According to DFT (PBEsol), the (010) surface plane of Zn2Cd3S3Te2 (Cm, monoclinic) (4.2 Å film) has a conduction band minimum below the vacuum level of 3.47 eV. According to DFT (PBEsol), the (10-11) surface plane of YScO3 (yttrium orthoscandate) (R-3, rhombohedral) (9.1 Å film) has a conduction band minimum below the vacuum level of 1.45 eV. At the SCAN+rVV10 level, the (100) surface plane of AlGa3P3As (Pmm2, orthorhombic) (9.7 Å film) shows a conduction band minimum below the vacuum level of 4.42 eV. At the HSE06 hybrid DFT level, the (001) surface plane of ReNaF6 (Fm-3m, cubic) (8.4 Å film) (remark: doubtful: differences from other cells or methods may come from unequal k-meshes, smearings or other settings) shows a conduction band minimum below the vacuum level of 5.71 eV. At the TASK level, the (100) surface of AlBN2 (P-4m2) (12.6 Å film) shows a conduction band minimum below the vacuum level of 2.04 eV. According to HISS+SOC, an isolated sheet of CuSe2Cl (P21/c, monoclinic) (5 layers) has a conduction band minimum below the vacuum level of 4.90 eV. At the TASK level, the (001) surface plane of beta-osmium tetraphosphide (P-1, triclinic) (11.7 Å film) shows a conduction band minimum below the vacuum level of 4.32 eV. At the r2SCAN meta-GGA level, the (001) surface of BiRhO3 (Pnma) (8.0 Å film) shows a conduction band minimum below the vacuum level of 3.84 eV. According to r2SCAN+SOC, the (100) surface plane of Zn3Se2Te (I-4m2, tetragonal) (8.2 Å film) has a conduction band minimum below the vacuum level of 3.57 eV. According to rSCAN, the (101) surface plane of LaTaO4 (lanthanum orthotantalate) (I41/a, tetragonal) (9.7 Å film) has a conduction band minimum below the vacuum level of 0.88 eV. At the DFT (PBEsol) level, the (10-10) surface plane of Sn2Pb2S3Se (R-3m, rhombohedral) (3.6 Å film) shows a conduction band minimum below the vacuum level of 4.15 eV. At the EV93 level, an isolated sheet of TlBeSbCl6 (P3, trigonal) (2 layers) (remark: doubtful) shows a conduction band minimum below the vacuum level of 1.49 eV. According to HSE06 hybrid DFT, the (11-20) surface plane of AgLaSeTe (R-3m, rhombohedral) (9.5 Å film) has a conduction band minimum below the vacuum level of 2.73 eV. According to SCAN, the (010) surface of GaAlS3 (Pnma) (7.1 Å film) has a conduction band minimum below the vacuum level of 3.84 eV. At the DFT (PBEsol) level, the (100) surface of tetragonal zircon BiVO4 (I41/amd) (11.0 Å film) shows a conduction band minimum below the vacuum level of 4.97 eV. According to MVS, the (110) surface of NaAlSe2 (I-42d) (9.4 Å film) has a conduction band minimum below the vacuum level of 2.21 eV.